Simulation summary

Formula	Space group	Case	Method	Remark	Result
tetragonal intermetallic BaCoSn	P4/nmm	-	r2SCAN with spin–orbit coupling	-	m$_{L}$(Ba) with the spin axis along [0 0.72 1] -0.004 μ_B; m$_{L}$(Co) with the spin axis along [0 0.72 1] 0.092 μ_B; Ba orbital moment for magnetization along the a axis -0.001 μ_B
hexagonal BaTiO$_{3}$	P6$_{3}$/mmc	niobium-for-titanium substitution, site 2a at 0 0 0, in the growth that favours it most	r2SCAN with HSE06 band edges	further charges may be stable; The perfect crystal gains by a distortion that a defect or a carrier set off in another calculation, so it is probably unstable at 0 K, and these numbers are for the undistorted form	formation energy (E$_{F}$ = E$_{g}$/2) -1.32 eV